wurtzite gallium(III) nitride, Cd–F defect pair (Cd_Ga–F_N), in the q = -1 charge state by r2SCAN meta-GGA (remark: such values missed their lab check) => initial-state N 1s BE shift vs. pristine bulk (one atom, 2.6 Å from defect center) -1.07 eV, initial-state N 1s BE shift vs. pristine bulk (one atom, 2.9 Å from defect center) -0.33 eV, N 1s binding energy shift from the defect-free crystal in the initial-state approximation, for one atom 3.0 Å from the defect centre (lower value of 2 site types at this distance) -0.87 eV, initial-state chemical shift of the nitrogen 1s binding energy, referenced to the perfect lattice, for the atom with the higher value of 2 distinct kinds lying 3.0 Å from the centre of the defect -0.48 eV, initial-state N 1s BE shift vs. pristine bulk (one atom, 3.1 Å from defect center) -0.91 eV, initial-state N 1s BE shift vs. pristine bulk (one atom, 3.5 Å from defect center) -0.42 eV
beta-trisilicon tetranitride (space group P6_3/m), Rh at an interstitial site (Rh_i), in the q = -3 charge state by r2SCAN meta-GGA (remark: such values missed their lab check; metastable, as the same atoms form a lower defect) => initial-state N 1s BE shift vs. pristine bulk (one atom, 2.6 Å from defect center) -1.01 eV, initial-state N 1s BE shift vs. pristine bulk (one atom, 2.7 Å from defect center) -0.71 eV, N 1s binding energy shift from the defect-free crystal in the initial-state approximation, for one atom 2.8 Å from the defect centre (lower value of 2 site types at this distance) -2.43 eV, initial-state N 1s core-level binding energy shift relative to the pristine crystal, averaged over 2 atoms at 2.8 Å from the defect center (higher value of 2 inequivalent site types at that distance) -2.16 eV, initial-state N 1s core-level binding-energy shift relative to the perfect crystal, averaged over 2 atoms 2.9 Å from the defect center -1.67 eV, initial-state N 1s core-level binding-energy shift relative to the perfect crystal, averaged over 2 atoms 3.2 Å from the defect center -0.93 eV
h-boron nitride (space group P6_3/mmc), B–Mg defect pair (B_N–Mg_B), expt. lattice, Q = -1 by r2SCAN meta-GGA (remark: such values missed their lab check) => N 1s binding energy shift from the defect-free crystal in the initial-state approximation, for one atom 2.0 Å from the defect centre (lower value of 2 site types at this distance) -2.66 eV, initial-state chemical shift of the nitrogen 1s binding energy, referenced to the perfect lattice, for the atom with the higher value of 2 distinct kinds lying 2.0 Å from the centre of the defect -2.56 eV, N 1s binding energy shift from the defect-free crystal in the initial-state approximation, for one atom 3.2 Å from the defect centre (lower value of 2 site types at this distance) -1.33 eV, initial-state N 1s core-level binding energy shift relative to the pristine crystal, averaged over 2 atoms at 3.2 Å from the defect center (higher value of 2 inequivalent site types at that distance) -0.55 eV, initial-state N 1s BE shift vs. pristine bulk (one atom, 3.3 Å from defect center) 0.53 eV, initial-state N 1s BE shift vs. pristine bulk (one atom, 3.9 Å from defect center) -1.46 eV
wurtzite aluminium nitride, Li–Ti defect pair (Li_Al–Ti_Al), in the q = -1 charge state by r2SCAN meta-GGA (remark: such values missed their lab check) => initial-state N 1s BE shift vs. pristine bulk (one atom, 1.3 Å from defect center) -0.48 eV, initial-state N 1s BE shift vs. pristine bulk (one atom, 2.0 Å from defect center) -1.34 eV, initial-state N 1s core-level binding-energy shift relative to the perfect crystal, averaged over 2 atoms 2.6 Å from the defect center 0.00 eV, initial-state N 1s core-level binding-energy shift relative to the perfect crystal, averaged over 2 atoms 3.1 Å from the defect center -1.66 eV, initial-state N 1s BE shift vs. pristine bulk (one atom, 3.3 Å from defect center) 0.12 eV, initial-state N 1s BE shift vs. pristine bulk (one atom, 4.3 Å from defect center) -0.57 eV